First-principles data

K3BrCl2F6 (C2/m, monoclinic) / DFT-HSE06 (remark: doubtful) / mh* (harmonic average over directions) 5.013 m₀
hafnium thorium bromide (HfThBr8) (I-4m2, tetragonal) / DFT-PBEsol / mh* (harmonic average over directions) 0.740 m₀ / G_VRH 20.07 GPa / Hill-averaged Young's modulus 51.07 GPa / c11 109.1 GPa / c12 16.64 GPa
rubidium potassium gold phosphide (RbKAuP) (Ama2, orthorhombic) / DFT-PBEsol / mh* (harmonic average over directions) 1.627 m₀ / G_VRH 9.60 GPa / Hill-averaged Young's modulus 25.30 GPa / Poisson's ratio from the Hill-averaged bulk and shear moduli 0.317 / longitudinal sound speed in the polycrystalline material 2.658 km s⁻¹
yttrium gold telluride (YAuTe2) (R-3m, rhombohedral) / DFT-PBEsol / mh* (harmonic average over directions) 0.285 m₀ / G_VRH 6.17 GPa / Hill-averaged Young's modulus 17.57 GPa / c11 38.10 GPa / c12 21.52 GPa
scandium tantalum oxide (ScTaO4) (P21/c, monoclinic) / WC / mh* (harmonic average over directions) 2.745 m₀
indium gallium aluminum arsenide (In4GaAl3As8) (P-4m2, tetragonal) / DFT-PBEsol / mh* (harmonic average over directions) 0.082 m₀ / G_VRH 32.50 GPa / Hill-averaged Young's modulus 83.25 GPa / c11 114.0 GPa / c12 27.95 GPa
CdZn3Te2S2 (Amm2) / DFT-PBEsol / mh* (harmonic average over directions) 0.237 m₀ / G_VRH 23.28 GPa / Hill-averaged Young's modulus 61.54 GPa / maximum phonon frequency at Γ (simulation cell) 276.1 cm-1 / CdZn3S4–CdZn3Te4 mixing energy (Amm2 endmembers as reference) 52.87 meV atom⁻¹ / Poisson's ratio from the Hill-averaged bulk and shear moduli 0.322
Ag2TlPO4 (I-42m) / AM05 / mh* (harmonic average over directions) 1.405 m₀